orthorhombic antimony triselenide (Sb2Se3) (space group Pnma, #62), 2D sheet, 1 ML; rev-vdW-DF2; theoretical band gap 0.8 eV; vs lab value: bulk Sb2Se3 (Pnma): band gap = 1.15 eV
monoclinic Sn2GeSSe5 (space group Cm, #8); r²SCAN+D3(BJ); lattice constant a 19.33 Å; lattice constant b 3.726 Å; lattice constant c 6.174 Å; density 5.505 g/cm³; mean distance to the nearest neighbour 2.589 Å; β of the conventional cell 90.18 °
(010)-oriented monoclinic GeSiN2O surface (space group Cc, #9), 8.5 Å thick film; DFT-PBEsol; ionization energy 6.6 eV
(110)-oriented cubic GaAuLi2 surface (space group F-43m, #216), 6.5 Å thick film; DFT-PBEsol; work function 3.8 eV
LaYScAlO6 (space group I-4); DFT-PBEsol; density 5.737 g/cm³; mean distance to the nearest neighbour 2.006 Å; lattice constant a 5.434 Å; lattice constant c 7.759 Å; mean distance from Al to its 6 nearest neighbours 1.897 Å; mean distance from Sc to its 6 nearest neighbours 2.052 Å
tetragonal magnesium niobate (MgNb2O6) (space group P-42_1m, #113), (100)-oriented surface, 7.1 Å thick film; DFT-PBEsol; ionization energy 7.6 eV
InGaSeTe (space group R3m), sheet, 2 layers; HSE06@PBE; theoretical band gap 1.7 eV
(010)-oriented monoclinic LiSbSe2 surface (space group P2_1/m, #11), 11.5 Å thick film; revPBE+D3(BJ); electron affinity 4.3 eV
rhombohedral CoIrSi4 (space group R-3m, #166), neutral interstitial Co (Co_i), 24-atom supercell, elemental reference states; DFT-PBEsol; formation energy -0.3 eV
monoclinic PtSnS2Se2 (space group P2/m, #10); HSE06@PBE; theoretical widest gap near the Fermi level 0.767 eV; theoretical gap between filled and empty levels 0.767 eV
(110)-oriented tetragonal NbVO4 surface (space group I4_1md, #109), 9.4 Å thick film; DFT-PBE (remark: doubtful: it includes the strain energy of another functional's geometry); surface energy 0.8 J/m2
MoTaGe2Si2, (100)-oriented film, thickness t ≈ 8 Å (ordered-cell indices), Pd substitution at the outermost Ge sites; WC; density of states within about 0.2 eV of the Fermi level 0.712 states/eV per atom
Mg2SnSiN4 (space group I-4), (100) surface, 7.1 Å film; r²SCAN+D3(BJ); work function 5.5 eV
PbSiGe2 (space group R3m); PET-MAD-S 1.6 (machine-learned potential); shear modulus (Hill average) 28.08 GPa; Young's modulus (Hill average) 72.07 GPa; elastic constant C11 92.91 GPa; elastic constant C12 35.79 GPa; elastic constant C13 33.20 GPa; elastic constant C33 109.9 GPa
Cd2SSe (space group R3m), Al substituting for Cd (next to 1 S and 3 Se), under -3% of biaxial strain in the (0001) plane ({111} on the underlying cubic axes), 1 in 14; MACE-MPA-0 (machine-learned potential); substitution energy -0.7 eV
(110)-oriented monoclinic Sn2Cd2Ni3 surface (space group C2/m, #12), 8.0 Å thick film; DFT-r2SCAN (remark: doubtful: it includes the strain energy of another functional's geometry); surface energy 1.1 J/m2